DFT results

hybrid DFT (HSE06) gives a substitutional iron impurity at the silicon site (Fe<sub>Si</sub>) in a-Si<sub>40</sub>N<sub>40</sub>O<sub>20</sub> (site-averaged) (remark: this method failed its lab check in oxides; a learned potential made the glass) a (0/1-) defect level above the top of the valence band of 0.92 eV, a (0/1-) defect level below the bottom of the conduction band of 3.77 eV, a (1-/2-) defect level above the top of the valence band of 3.22 eV and a (1-/2-) defect level below the bottom of the conduction band of 1.46 eV.
DFT (r2SCAN) predicts that a substitutional tungsten impurity at the titanium site (W<sub>Ti</sub>) in a-O<sub>66.67</sub>Ti<sub>33.33</sub> (site-averaged) (remark: the same calculation in HSE06 failed its lab check; a learned potential made the glass) has a (2+/1+) defect level above the top of the valence band of 2.70 eV, a (1+/0) defect level above the top of the valence band of 2.93 eV, a (0/1-) defect level above the top of the valence band of 2.87 eV, a (2+/0) defect level above the top of the valence band of 2.82 eV and a (1+/1-) defect level above the top of the valence band of 2.90 eV.
hybrid DFT (HSE06) predicts that a substitutional osmium impurity at the magnesium site (Os<sub>Mg</sub>) in a-O<sub>57.14</sub>Al<sub>28.57</sub>Mg<sub>14.29</sub> (site-averaged) (remark: this method failed its lab check; a learned potential made the glass) has a (3+/2+) defect level above the top of the valence band of 0.96 eV, a (3+/2+) defect level below the bottom of the conduction band of 4.22 eV, a (2+/1+) defect level above the top of the valence band of 2.10 eV, a (2+/1+) defect level below the bottom of the conduction band of 3.08 eV, a (1+/0) defect level above the top of the valence band of 3.30 eV and a (1+/0) defect level below the bottom of the conduction band of 1.88 eV.
hybrid DFT (HSE06) predicts that a hydrogen interstitial defect (H<sub>i</sub>) in a-O<sub>66.67</sub>Sn<sub>33.33</sub> (site-averaged) (remark: this method failed its lab check; a learned potential made the glass; only 1 of 6 sites gave a value) has a (1+/1-) defect level above the top of the valence band of 2.93 eV and a (1+/1-) defect level below the bottom of the conduction band of -0.55 eV.
hybrid DFT (HSE06) predicts that electrons trapped by the film itself in a-O<sub>62.5</sub>Al<sub>25</sub>Hf<sub>12.5</sub> (site-averaged) (remark: this method failed its lab check; a learned potential made the glass) has a (0/1-) defect level above the top of the valence band of 5.22 eV, a (0/1-) defect level below the bottom of the conduction band of 0.51 eV, a (1-/2-) defect level above the top of the valence band of 5.24 eV, a (1-/2-) defect level below the bottom of the conduction band of 0.49 eV, a (0/2-) defect level above the top of the valence band of 5.23 eV and a (0/2-) defect level below the bottom of the conduction band of 0.50 eV.
DFT (r2SCAN) predicts that a substitutional iodine impurity at the oxygen site (I<sub>O</sub>) in a-O<sub>60</sub>Ga<sub>40</sub> (site-averaged) (remark: the same calculation in HSE06 failed its lab check; a learned potential made the glass; only 2 of 6 sites gave a value) has a (1+/0) defect level above the top of the valence band of 3.18 eV and a (0/1-) defect level above the top of the valence band of 2.03 eV.
DFT (r2SCAN) predicts that a chlorine interstitial defect (Cl<sub>i</sub>) in a-O<sub>60</sub>Sc<sub>40</sub> (site-averaged) (remark: the same calculation in HSE06 failed its lab check; a learned potential made the glass) has a (1+/0) defect level above the top of the valence band of 1.20 eV, a (0/1-) defect level above the top of the valence band of 0.52 eV and a (1+/1-) defect level above the top of the valence band of 0.86 eV.
hybrid DFT (HSE06) predicts that a substitutional magnesium impurity at the lanthanum site (Mg<sub>La</sub>) in a-O<sub>60</sub>La<sub>40</sub> (site-averaged) (remark: this method failed its lab check; a learned potential made the glass) has a (0/1-) defect level above the top of the valence band of 0.76 eV and a (0/1-) defect level below the bottom of the conduction band of 4.00 eV.
DFT (r2SCAN) gives interstitial F in amorphous In2O3 (mean over sites) (remark: the same calculation in HSE06 failed its lab check; a learned potential made the glass) a (0/1-) defect level above the top of the valence band of 0.36 eV.
hybrid DFT (HSE06) gives interstitial Ag in amorphous GeO2 (mean over sites) (remark: this method failed its lab check; a learned potential made the glass) a (1+/1-) defect level above the top of the valence band of 4.31 eV and a (1+/1-) defect level below the bottom of the conduction band of 0.92 eV.
hybrid DFT (HSE06) gives a substitutional cerium impurity at the silicon site (Ce<sub>Si</sub>) in a-N<sub>57.14</sub>Si<sub>42.86</sub> (site-averaged) (remark: this method failed its lab check in oxides; a learned potential made the glass; the carrier often lies away from the defect) a (1+/0) defect level above the top of the valence band of 0.58 eV and a (1+/0) defect level below the bottom of the conduction band of 3.63 eV.
DFT (r2SCAN) gives Tl on Al's site in amorphous Al2O3 (mean over sites) (remark: the same calculation in HSE06 failed its lab check; a learned potential made the glass) a (1+/0) defect level above the top of the valence band of 0.02 eV, a (0/1-) defect level above the top of the valence band of 2.34 eV, a (1-/2-) defect level above the top of the valence band of 1.68 eV and a (0/2-) defect level above the top of the valence band of 2.01 eV.